Calculated properties

r2SCAN+rVV10 with HSE06 band edges run on PtSb(10-10) deposited on GeS(100) (remark: this method failed a lab check: a barrier's change between two metals on one substrate) finished: Schottky barrier to the conduction band = 1.00 eV, Schottky barrier to the valence band = 0.69 eV